First-principles data

CrIr3 (Pmmn), (001) surface, 9.3 Å film / DFT-HSE06 / N(E) within ~0.2 eV of EF: 0.808 states/eV per atom
Ag13Al2Ga11O26 (P-1), well-separated dopants / PET-OMat-S (machine-learned potential) / pair interaction energy E_int (negative values indicate attraction): -0.006 eV
RuIr3Si2 (Pmc2_1) / DFT-PBEsol / bulk modulus K: 303 GPa
ordered HfS0.5Te1.5 (P-3m1) / rev-vdW-DF2 / formation energy per atom: -1.04 eV atom⁻¹
(110) Pd8Si2P surface (C2/m), film thickness 7.7 Å / DFT-r2SCAN / mean nearest-neighbour (NN) spacing: 2.354 angstrom / film thickness measured between the outermost atomic centers: 7.219 angstrom / minimum interatomic distance: 2.316 angstrom
(110) AcSCl surface (F-43m), film thickness 22.1 Å / r2SCAN+rVV10 / EA: 1.68 eV
(11-20) HfPdNiAl surface (P-6m2), film thickness 6.2 Å / DFT (LDA) / N(E) within ~0.2 eV of EF: 0.834 states/eV per atom
(101) MgIn2Se4 surface (I-42m), film thickness 15.5 Å / HSE12 / EA: 4.55 eV
IrNi2Ge (P4/mmm) / HSE03 / N(E) within ~0.4 eV of EF: 0.520 states/eV per atom
ordered In0.5Al0.5Se (C2/c) / MACE-MPA-0 (machine-learned potential) / formation energy per atom: -0.69 eV atom⁻¹
ordered Ga0.75Al0.25BN2 (P3m1), substitutional silicon on the boron site (Si_B) (site 2 of 4), 25% Si-doped / vdW-DF-cx (remark: doubtful) / M_tot per cell: 0.211 μB / largest atomic spin magnetic moment: 0.023 μB
ordered Sn0.4Ge0.6S0.4Se0.6 (Cm) / DFT-PBEsol / length of lattice vector a: 13.37 angstrom / unit-cell parameter b: 3.983 angstrom / unit cell dimension c: 9.809 angstrom
Mg4Pt2Ag5Pd (Cm) / DFT-HSE06 / calculated bandgap: 0.00 eV
Ti2TaNbC3 (R3m), neutral tantalum monovacancy (V_Ta), supercell size: 28 atoms, reference: pure elements / r2SCAN+SOC (remark: doubtful: it includes the strain energy of another functional's geometry) / energy of formation: 5.90 eV
(001) ScMnGe surface (I4/mmm), film thickness 20.1 Å / DFT (LDA) / N(E) within ~0.2 eV of EF: 0.883 states/eV per atom / electron spin polarization in an energy window around EF: -28.40 % / largest atomic spin magnetic moment: 1.618 μB
SrCu2AsSb (P4/nmm) / DFT-PBEsol (remark: without LO-TO splitting) / highest optical phonon frequency at Γ: 203 1/cm
Mg3Sn5O8 (Pm), neutral oxygen monovacancy (V_O) (site 4 of 8), supercell size: 32 atoms, reference: pure elements / MACE-MPA-0+D3(BJ) (machine-learned potential) / energy of formation: 4.25 eV
V6AuSi (Pm-3), neutral gold-on-vanadium antisite defect (Au_V), 32-atom supercell / DFT-PBEsol / N(E) within ~0.4 eV of EF: 1.158 states/eV per atom / M_tot per cell: 0.000 μB / largest atomic spin magnetic moment: 0.000 μB
(010) La4AuBr5 surface (C2/m), film thickness 4.1 Å / DFT-HSE06 / ionization energy: 2.72 eV
CsNbCl6 (R-3m), Ti substituting for Nb, 1 in 4 / PBE0 / calculated widest gap in the density of states around EF: 2.640 eV / calculated E_LUMO − E_HOMO: 1.126 eV / M_tot per cell: 1 μB / largest atomic spin magnetic moment: 0.130 μB
(10-10) PdNiGe surface (P-62m), film thickness 10.8 Å / DFT-r2SCAN / γ_surf: 1.61 J m-2
Ca2BiSb (R3m) / DFT-PBEsol (remark: without LO-TO splitting) / highest optical phonon frequency at Γ: 209 1/cm
PdF4 (Cmce) / rev-vdW-DF2 (remark: doubtful: it includes the strain energy of another functional's geometry) / formation energy per atom: -1.15 eV atom⁻¹
B3P2As (Pmm2), neutral arsenic-on-boron antisite defect (As_B) (site 3 of 4), supercell size: 24 atoms, reference: pure elements / DFT-PBEsol (remark: doubtful) / energy of formation: 3.78 eV